We ran r²SCAN+rVV10 on SrZnBi₂ (Pnma, no. 62) and found that its average atomic basin volume of strontium from Bader analysis is 20.6 Å3, its average atomic basin volume of zinc from Bader analysis is 18.6 Å3 and its average atomic basin volume of bismuth from Bader analysis is 39.1 Å3.

When Ca₂Pt₂Ag (C2/c, no. 15) is calculated with r²SCAN, the average atomic basin volume of calcium from Bader analysis is 13.7 Å3, the average atomic basin volume of platinum from Bader analysis is 28.0 Å3 and the average atomic basin volume of silver from Bader analysis is 23.9 Å3.